Crystal  Space group  Case  Functional  Remark  Share of antisites at 1000 K by a learned potential's cluster expansion, scaled to DFT [%]  Ordering energy by a learned potential's cluster expansion, scaled to DFT [meV per atom]
WMoO6  P-1  pair: Mo W  PET-MAD, in a cluster expansion on structures that the potential relaxed and DFT didn't  not scaled to DFT  50  -4
ScNiAl2  Cmcm  pair: Al Ni  PET-OMATPES scaled to r²SCAN, in a cluster expansion on structures that the potential relaxed and DFT didn't  -  0.0  218